Computed values

At the DFT-HSE06 level, a Mn-for-Mo substitution in tetragonal Ta3Mo2 (space group I4/mmm, No. 139) (1 out of 10) shows a density of states within about 0.4 eV of the Fermi energy of 0.708 states/eV per atom.
According to DFT-r2SCAN, As substituting for Si (3-fold site) in Hf3Ni2Si4 (space group C2/m) (1 in 12) has an a of 9.603 Å, a length of lattice vector b of 3.915 Å, a c lattice constant of 7.593 Å, a mean dopant-site bond length (CN = 3) of 2.400 Å and a relative variation of the volume per atom of 0.674 %.
According to PET-OMat-S (machine-learned potential), tetragonal Y2Ni4GaGe3 (space group P-4m2, No. 115) has a mean atomic volume of 16.0 Å³/atom.
At the DFT-r2SCAN level, a Mo-for-Zr substitution (13-fold site) in monoclinic Co2Zr3Si4 (space group C2/m, No. 12) (1 out of 9) shows an a of 9.949 Å, a length of lattice vector b of 3.833 Å, a c lattice constant of 7.463 Å, a mean dopant-site bond length (CN = 13) of 2.828 Å and a relative variation of the volume per atom of -1.865 %.